Calculated properties

Compound; Space group; Theory; Remark; Absorption threshold for vertical transitions at α = 1 μm⁻¹ [eV]; Calculated blueshift of the absorption onset from the bandgap [eV]; Absorption threshold for vertical transitions at α = 10 μm⁻¹ [eV]; Optical absorption coefficient for vertical transitions at a wavelength of 589 nm [per μm]; Maximum theoretical PV efficiency for a 0.5-micrometer-thick absorber (direct absorption only) [%]
calcium pyrotantalate (Ca2Ta2O7); C2/m, no. 12; r2SCAN shifted to the HSE06 gap; -; 6.44; 0.15; 6.47; 0.00; 0.0
MoO(AsF6)F3; P21/c, no. 14; r2SCAN+rVV10 shifted to the HSE06 gap; -; 6.03; 0.45; 6.82; 0.00; 0.0
FrNaPbF6; P312; r2SCAN shifted to the HSE06 gap + SOC; -; 5.43; 0.14; 5.86; 0.00; 0.0
CsTa3O6(SeO3)2; P-3m1, no. 164; r2SCAN shifted to the HSE06 gap; -; 4.66; 0.48; 4.84; 0.00; 0.0
BiWSbO6; C2; r2SCAN shifted to the HSE06 gap; -; 3.88; 0.80; 4.42; 0.00; 0.5
C10H14N8O5; Pmmn, no. 59; r2SCAN+rVV10 shifted to the HSE06 gap; -; 6.51; 0.16; 6.81; 0.00; 0.0
Tl2VF6; Immm, no. 71; r2SCAN+U shifted to the HSE06 gap; -; 3.27; 0.25; 4.91; 0.00; 0.5
TmAcWO6; P312, no. 149; r2SCAN shifted to the HSE06 gap; 4f levels left out; 5.01; 0.31; 5.26; 0.00; 0.0
CaMg3SiN4; I41/a; r2SCAN shifted to the HSE06 gap; -; 4.25; 0.55; 4.66; 0.00; 0.0
Na2Sr3NpS6; C2/m, no. 12; r2SCAN+rVV10 shifted to the HSE06 gap; -; 3.03; 0.14; 3.59; 0.00; 3.1
Yb(OH)2Cl; P21/m; r2SCAN+rVV10 shifted to the HSE06 gap; -; 4.04; 0.02; 4.21; 0.00; 0.0
C11H14BCoF4; Cc, no. 9; r2SCAN+rVV10 shifted to the HSE06 gap; -; 4.15; 0.09; 4.40; 0.00; 0.0
Cs4NiP2S8; P-1, no. 2; r2SCAN+rVV10 shifted to the HSE06 gap; -; 3.21; 0.09; 4.67; 0.00; 1.0
Cs4USe4; I-42m, no. 121; r2SCAN+rVV10 shifted to the HSE06 gap; -; 3.28; 0.37; 4.09; 0.00; 1.6
Bi5FeTi3O15; Cm, no. 8; r2SCAN+U shifted to the HSE06 gap; -; 4.08; 0.47; 4.76; 0.00; 0.1
NaPrW2O8; C2/m, no. 12; r2SCAN shifted to the HSE06 gap; 4f levels left out; 5.42; 0.21; 5.57; 0.00; 0.0
C7H12ClO6P; P-1, no. 2; r2SCAN+rVV10 shifted to the HSE06 gap; -; 5.40; 0.10; 5.50; 0.00; 0.0
SrMg5Br12; C2/m, no. 12; r2SCAN+rVV10 shifted to the HSE06 gap; -; 5.52; 0.13; 6.40; 0.00; 0.0
RbInH4; I41/a, no. 88; r2SCAN shifted to the HSE06 gap; -; 5.58; 0.44; 5.98; 0.00; 0.0
Pd(NO3)2·2H2O; P21/c, no. 14; r2SCAN+rVV10 shifted to the HSE06 gap; -; 4.56; 0.67; 4.98; 0.00; 0.0
Cs2PtHgH6; P-3m1, no. 164; r2SCAN shifted to the HSE06 gap; -; 4.06; 0.82; 4.17; 0.00; 0.4
RbAgB2Br8; R-3, no. 148; r2SCAN+rVV10 shifted to the HSE06 gap; -; 5.09; 0.37; 5.58; 0.00; 0.0
FeAlF5; Immm, no. 71; r2SCAN+U shifted to the HSE06 gap; -; 7.15; 2.53; 8.39; 0.00; 0.0
RbNbWO6; Imma, no. 74; r2SCAN shifted to the HSE06 gap; -; 4.40; 0.31; 4.65; 0.00; 0.0
gold(III) fluoride (AuF3); P6122, no. 178; r2SCAN+rVV10 shifted to the HSE06 gap; -; 3.62; 0.08; 3.66; 0.00; 0.8
C4H8Br4Si; P-421c, no. 114; r2SCAN+rVV10 shifted to the HSE06 gap; -; 5.54; 0.06; 5.80; 0.00; 0.0
LiTlThCl6; P-31c, no. 163; r2SCAN shifted to the HSE06 gap + SOC; -; 5.45; 0.38; 5.72; 0.00; 0.0
BaSrHf2O6; I-42m; r2SCAN shifted to the HSE06 gap; -; 5.66; 0.16; 6.15; 0.00; 0.0
MgTc2O8; P-3m1, no. 164; r2SCAN+rVV10 shifted to the HSE06 gap; -; 4.72; 0.07; 4.76; 0.00; 0.0
Ra2LaPaO6; C2/m; r2SCAN shifted to the HSE06 gap + SOC; -; 5.68; 0.87; 6.40; 0.00; 0.0
Cs5SbO4F2; Amm2, no. 38; r2SCAN+rVV10 shifted to the HSE06 gap; -; 5.17; 0.49; 5.58; 0.00; 0.0
Cs2MgHF3; Immm; r2SCAN shifted to the HSE06 gap; -; 6.34; 0.61; 6.53; 0.00; 0.0